PBEsol run on Cu2P2Sn [P-3m1, trigonal] finished: wavenumber of the lowest-lying optical phonon at the Brillouin zone centre (negative if imaginary) = 85.05 1/cm
PBEsol run on orthorhombic SnTi3 finished: formation energy per atom = -0.36 eV atom⁻¹
r²SCAN run on CrNi4 [I4/m], (001) surface, 6.9 Å film finished: average nearest-neighbor distance = 2.417 Å, geometric slab thickness excluding atomic radii = 5.660 Å, smallest interatomic separation = 2.396 Å
PET-OMAD-S (machine-learned potential) run on LaPt8Sr3 [Cm, monoclinic], neutral La-on-Sr antisite (LaSr) (next to 1 La, 12 Pt and 3 Sr), vs. pure elements, 36 atoms/cell finished: formation energy = -0.95 eV
r²SCAN run on MoNTa [P4/nmm, tetragonal], Lu atom occupying a Ta lattice site (LuTa), substituted fraction x = 1/8 finished: a = 3.100 Å, c lattice constant = 7.811 Å, average nearest-neighbor distance at the 5-coordinate dopant site = 2.277 Å, ΔV_atom/V_atom = 1.433 %
HSE06+D3(BJ) run on S8VZr3 [R-3m, rhombohedral], two-dimensional structure, 1L nanosheet finished: ionization potential (IP) = 6.84 eV
HSE06 run on CsI5Rb4 [Immm, orthorhombic] finished: volume per atom = 53.3 Å³/atom
SG4 run on AuIn5Sc [P4/mmm, tetragonal], Hg atom occupying an In lattice site (HgIn) (11-fold site), substituted fraction x = 1/20 (remark: doubtful: it includes the strain energy of another functional's geometry) finished: ΔE_sub = -0.22 eV
PBEsol run on Al11LaMn [P-1, triclinic], Zn atom occupying an Al lattice site (ZnAl) (next to 10 Al), substituted fraction x = 1/22 finished: D(E) averaged from about 0.4 eV below to about 0.4 eV above EF = 0.464 states/eV per atom
HSE06 run on Pb4S4SeSn [C2/m, monoclinic], neutral Sn self-interstitial (Sn_i), vs. pure elements, 30 atoms/cell (remark: doubtful: it includes the strain energy of another functional's geometry) finished: formation energy = 2.65 eV
PET-OMAD-S (machine-learned potential) run on Al2Au2Cu3(001) [C2/m, monoclinic], 18.9 Å thick film finished: specific surface energy = 1.20 J/m^2
PBEsol run on C3Ta2V2 [C2/m, monoclinic] finished: volume per atom = 11.1 Å³/atom
r²SCAN run on PtSe6Ti3 [R-3, rhombohedral], neutral Pt-on-Ti antisite (PtTi) (site 2 of 2), 30-atom supercell (remark: doubtful: the average over energy may be far from the value at the Fermi level itself, and can even change the other way) finished: D(E) averaged from about 0.4 eV below to about 0.4 eV above EF = 0.518 states/eV per atom
PBEsol run on Pd7V5 [C2/m, monoclinic], neutral B in an interstitial position (B_i), 36-atom supercell finished: maximum displacement of a host atom from its unrelaxed position = 0.189 Å
HSE06+D3(BJ) run on S2Se6TaW3 [P3m1, trigonal], neutral Se monovacancy (VSe) (site 2 of 6), 36-atom supercell (remark: doubtful: the average over energy may be far from the value at the Fermi level itself, and can even change the other way) finished: D(E) averaged from about 0.4 eV below to about 0.4 eV above EF = 0.151 states/eV per atom
LDA run on CdHg2SeTe2 [Cmc21], (100) surface, 6.7 Å film finished: calculated Eg^dir = 1.350 eV
PBEsol run on C3Ta2Zr(010) [C2/c, monoclinic], 14.3 Å thick film finished: workfunction = 3.45 eV
PBEsol run on Al2In2N3P [P3m1, trigonal], neutral P-on-In antisite (PIn) (4-fold site), vs. pure elements, 32 atoms/cell finished: formation energy = -1.76 eV
PET-MAD-S 1.6 (machine-learned potential) run on Ta3W [P4/mmm, tetragonal] finished: bulk modulus B0 = 158 GPa
HSE06 run on Sc2BiSbO8 [Cmmm], (010) surface, 6.9 Å film finished: calculated Eg^dir = 2.727 eV
r2SCAN+D3(BJ)-ATM run on Y2Sc4Ge3O2 [I4/mmm], Si substituting for Ge (9-fold site), 16.7% Si finished: D(E) averaged from about 0.4 eV below to about 0.4 eV above EF = 0.499 states/eV per atom
r2SCAN+rVV10 run on GaPtSi(100) [P4/nmm, tetragonal], 10.3 Å thick film finished: workfunction = 4.83 eV
rVV10 run on MnSe3V [Pm, monoclinic], neutral Se monovacancy (v_Se) (next to 3 V), 30-atom supercell finished: D(E) averaged from about 0.4 eV below to about 0.4 eV above EF = 0.688 states/eV per atom, total spin moment per cell = 0.012 Bohr magnetons, maximum site-projected spin moment = 3.223 Bohr magnetons
LDA run on PbSe4Zn3 [Pm-3m, cubic] finished: calculated energy gap = 0.00 eV